Calculations on a neutral missing O atom (v(O)) in Al4Ba3O9 in P-1, triclinic (O-rich chemical potentials, position 2i, (x, y, z) = (0.04, 0.79, 0.37)) with r2SCAN yield a formation enthalpy of 6.4 eV.